[Sc(C₆H₆O₇)(H₂O)₄]⁺ dissolved in water, distorted pentagonal bipyramidal, singlet, ligand bound by 1 alcohol OH and 2 carboxyl O, protonated at carboxyl O and coordinated alcohol O; ligand, in any protonation state: citrate / B3LYP-D4/C-PCM with no outer waters / shortest bond length from Sc to the ligand's carboxyl O 2.036 Å / longest bond length from Sc to the ligand's carboxyl O 2.125 Å / bond length from Sc to the ligand's alcohol OH 2.243 Å / shortest bond length from Sc to water 2.203 Å / longest bond length from Sc to water 2.231 Å